First-principles data

1. decomposition of adsorbed CH2NH to adsorbed CH2 and adsorbed NH on the Ru(10-15) surface: harmonic transition-state theory on rev-vdW-DF2 (remark: this method missed its lab check on barriers) log10 of the forward rate constant in s⁻¹ (200 °C) 1.3, log10 of the forward rate constant in s⁻¹ (300 °C) 3.4, log10 of the forward rate constant in s⁻¹ (400 °C) 4.9, log10 of the backward rate constant in s⁻¹ (300 °C, per site at unit coverages) -1.3, log10 of the reaction probability per collision from the gas (300 °C) 0.0
2. the reaction Al(N(CH3)2)(CH3)2* → Al(CH3)2* + N(CH3)2* on Mo(110): harmonic transition-state theory on RPBE//rev-vdW-DF2 log10 of the forward rate constant in s⁻¹ (200 °C) 8.2, log10 of the forward rate constant in s⁻¹ (300 °C) 9.0, log10 of the forward rate constant in s⁻¹ (400 °C) 9.5, log10 of the backward rate constant in s⁻¹ (300 °C, per site at unit coverages) 6.3, log10 of the reaction probability per collision from the gas (300 °C) -2.8